DFT results

Compound & Space group & Functional & Result \\
\hline
NbV2Sn & Ama2, orthorhombic & DFT (r2SCAN) & Vzz at the Nb nucleus 4.36 ×10²¹ V/m²; asymmetry parameter of the electric field gradient at Nb 0.43; magnitude of the Nb quadrupole coupling constant 33.8 MHz; highest nuclear quadrupole resonance frequency of niobium 5.54 MHz; Vzz at the Sn nucleus 2.92 ×10²¹ V/m²; asymmetry parameter of the electric field gradient at Sn 0.61 \\
Tl3MnV2F9 & P-3m1, trigonal & r²SCAN+U & E(VB) − E(VB−1) in the spin channel of the valence-band maximum 0.00 eV; energy distance to the opposite-spin VBM 0.00 eV \\
La9YSn2 & P4/mmm, tetragonal & DFT (r2SCAN) & theoretical Eg (with SOC) 0.00 eV \\
CuNiAlF6 & P-31c, trigonal & r²SCAN+U & cell volume per atom 11.4 Å³ per atom \\